crystal	space group	method	result
Sb3B3O6(BO3)2	Cm	PBE	mass density 1.32 g/cm^3; decomposition energy ΔE_d (compound minus competing phases) 50 meV per atom; cohesive energy per atom 5.78 eV atom⁻¹
KYCo2O5	P2/c	r²SCAN+U	mass density 4.34 g/cm^3; decomposition energy ΔE_d (compound minus competing phases) 45 meV per atom
LaZn2	Imma	PBE	mass density 6.60 g/cm^3; decomposition energy ΔE_d (compound minus competing phases) -38 meV per atom; cohesive energy per atom 2.52 eV atom⁻¹; DOS(E_F) 0.94 per eV per atom
CsAu2Bi	P4/nmm	r²SCAN+rVV10	mass density 8.95 g/cm^3; cohesive energy per atom 2.94 eV atom⁻¹